Calculated properties

Formula, Symmetry, System, Method, Elastic strain energy [meV/atom], Axial stress under uniaxial loading (tensile positive) [GPa]
Hf4ScGaN2, P-6m2, +2% uniaxial strain along [1-100], PET-MAD-S 1.6 (machine-learned potential), 4.804, 4.620